Calculated properties

When the point defect Ta(B) in cubic BP (neutral, 2 unpaired electrons) is calculated with PBEsol (partly with r2SCAN force constants) + T-matrix and Boltzmann transport (remark: the same calculation in r2SCAN missed its lab check; leaves out scattering by the defect's spin or reorientation; from a small supercell, whose images affect the defect strongly), the lattice thermal conductivity at 300 K (1e17 defects/cm³) is 489 W/(m K), the lattice thermal conductivity at 300 K (1e18 defects/cm³) is 451 W/(m K), the lattice thermal conductivity at 300 K (1e19 defects/cm³) is 300 W/(m K) and the lattice thermal conductivity at 300 K (1e20 defects/cm³) is 103 W/(m K).
When the gas-phase DEA reaction C₂F₅CN + e⁻ → CF₂CF₂CN⁻ + F (parent molecule: pentafluoropropionitrile) is calculated with r2SCAN-D4//ωB97X-D3(BJ) (remark: not checked against measurements), the thermochemical threshold energy at 0 K is 3.02 eV.
When the gas-phase dissociative electron attachment e⁻ + HNMe2 → NMe2⁻ + H (parent molecule: dimethylamine) is calculated with B2GP-PLYP-D3(BJ)//ωB97X-D3(BJ) (remark: not checked against measurements), the thermochemical threshold energy at 0 K is 3.40 eV.
When a surface Co atom (bonded to 9 Co, and to N and Si of the adsorbate; 0.2 Å above the adsorbate-free surface's top heavy atom; one of 2 alike) beside reacted SiH(NMe2)3 (split into C6H18N3Si (on Co) and H (on Co)) on bare Co(0001) slab (coverage 1.19 per nm²) is calculated with r2SCAN+rVV10 (remark: other products may be lower), the shortest bond length Co-Co is 2.44 Å, the longest bond length Co-Co is 2.57 Å, the bond length Co-N (to the adsorbate) is 2.15 Å and the bond length Co-Si (to the adsorbate) is 2.51 Å.
When the point defect Ga(Si) in beta-Si₃N₄ (P6₃/m, hexagonal) (charge 0, spin 1/2, about Cs symmetry, nucleus: Si with 4 N at 1.69 to 1.75 Å, 4.45 Å from the atom with the most spin, mean of 2 alike) is calculated with DD-PBE0 on HSE06 geometries, the net spin on the atom (in its Voronoi cell) is 0.000 electrons.
We ran r2SCAN ΔSCF on r2SCAN+rVV10 geometries on a C atom (in C5MoO5; bonded to O and Mo; one of 5 alike) of reacted Mo(CO)6 (split into C5MoO5 (on Al and Ni) and CO (on Ni)) on clean (110)-oriented NiAl surface (coverage 1.08 per nm²) (remark: its lab check passed, but had no case like this; other products may be lower) and found that its core-level C 1s binding energy (from the Fermi level, calibrated to one measured line) is 286.11 eV.
When Al(CH3CH(CH2)CH3)3 adsorbed on Al-terminated RuAl(100) precovered with 14.9 Al per nm² (1.61 nm² cell) is calculated with r2SCAN+rVV10//rev-vdW-DF2 (remark: the same calculation in rev-vdW-DF2 missed its lab check on clean surfaces; an adsorbed state may be short-lived; the layer is metastable), the adsorption energy (negative if bound) is -1.16 eV.
We ran HSE06 band edges on the r2SCAN+rVV10 line-up on a short-circuited Pt(001)/PbTiO₃(001)/Pt(001) capacitor with a tetragonal P4mm film (17 cation planes thick, ending in TiO2, fcc Pt strained to fit the film, abrupt single-domain model, with Nb in place of all the outermost cations at its top interface, polarized toward the top interface) (remark: this method missed its lab check) and found that its electron barrier (interface that the polarization points away from) is 1.38 eV, its electron barrier (interface that the polarization points toward) is 1.24 eV, its hole barrier (interface that the polarization points away from) is 1.56 eV and its hole barrier (interface that the polarization points toward) is 1.70 eV.
When the aqueous cleavage of the Ti-N bond of Ti(NH2)3-NHTi(NH2)3 (a cluster model of a nitrogen-rich nitride of Ti) by HF with H3O⁺ (3 further explicit waters, etchant at 1 mol/L, its parts already together, a path on which the metal first binds the new group) is calculated with r2SCAN-D4/SMD//B3LYP-D4 (remark: this method missed its lab check; the vibrations don't confirm a saddle; includes the metal's uptake of water; the metal may hold too few waters; forms with a further bridge, which can be much lower, were left out), the Gibbs energy of the third transition state relative to the separated reactants (Ti-N breaks, 25 °C) is -443.7 kJ/mol.
When CO₂ on hydroxylated α-Al₂O₃(0001) with 15.3 bridging OH per nm² (coverage 0.73 per nm², intact) is calculated with HSE06-D3//r2SCAN+rVV10 (remark: not checked against measurements), the adsorption energy (negative if bound) is -0.39 eV.
We ran HSE06 on Ti on Mo's site beside an adatom of H in free-standing monolayer 2H-MoTe2 (remark: the same atoms are lower as another defect; a lower bound, as the guest's own compounds aren't counted; not checked against measurements) and found that its formation energy when neutral (Mo-rich, with Ti from hcp Ti and H from H2 gas) is -0.03 eV and its formation energy when neutral (Te-rich, with Ti from hcp Ti and H from H2 gas) is -1.03 eV.
When an m-ZrO₂ (1̄11) slab in vacuum (P21/c, 5 cation layers) (bare) is calculated with r2SCAN+rVV10 (remark: not checked against measurements), the mean cation Bader charge in cation layer 1 (counted from the surface, mean of both faces) is 2.64 e, the mean cation Bader charge in cation layer 2 (counted from the surface, mean of both faces) is 2.68 e and the mean cation Bader charge in cation layer 3 (counted from the surface, mean of both faces) is 2.67 e.